optB88-vdW gives B replacing Cu in La<sub>2</sub>Cu<sub>2</sub>O<sub>5</sub> (Pbam, No. 55) (1 in 8) (remark: doubtful: it includes the strain energy of another functional's geometry) a substitution energy of -3.34 eV.

sX-LDA predicts that AgIBr<sub>2</sub> (C2/m, No. 12) has a calculated band gap of 1.08 eV.

GW (G0W0@PBEsol) gives neutral O at an interstitial site in Ba<sub>2</sub>HgPSb (P-1, No. 2) (30-atom cell) a calculated widest gap near the Fermi level of 0.655 eV and a calculated gap between filled and empty levels of 0.655 eV.

PBEsol gives ZrTl<sub>2</sub>Ga (Fmmm, No. 69) an elastic Debye temperature of 241.6 K.

HISS predicts that the (100) face of In<sub>2</sub>GaP<sub>2</sub>Sb (I-4m2, No. 119) (4.2 Å film) has an ionization energy of 5.10 eV.

LDA gives Te substituting for As (next to 3 Ga and 1 In) in InGa2PAs2 (Cm) (1 in 12) (remark: doubtful: it includes the strain energy of another functional's geometry) a substitution energy of 0.90 eV.

HSE06 predicts that the (11-20) face of ZnIn<sub>4</sub>P<sub>4</sub>S (R3m, No. 160) (8.2 Å film) has an ionization energy of 5.71 eV.

HSE06 gives neutral interstitial Sn in Sn<sub>3</sub>Ge<sub>5</sub>Se<sub>3</sub>Te<sub>5</sub> (Pm, No. 6) (32-atom cell, from the pure elements) (remark: doubtful: it includes the strain energy of another functional's geometry) a formation energy of 1.66 eV.

r2SCAN gives AlInGa₆As₂Sb₆ (Cm) a volume of 28.2 Å³/atom.

optB88-vdW predicts that a neutral Ag vacancy in AgHg2I5 (P1) (32-atom cell, from the pure elements) (remark: doubtful: it includes the strain energy of another functional's geometry) has a formation energy of 0.90 eV.

r²SCAN+D3(BJ)-ATM predicts that a neutral Cu monovacancy in CaCu<sub>2</sub>Sb<sub>2</sub>O<sub>4</sub>Se<sub>2</sub> (I4/mmm, No. 139) (44-atom cell, from the pure elements) (remark: doubtful: it includes the strain energy of another functional's geometry) has a formation energy of 1.25 eV.

HSE12 gives the (110) surface of HfCu4Zn4 (I4/mmm) (11.9 Å film) a density of states within about 0.2 eV of the Fermi level of 0.329 states/eV per atom.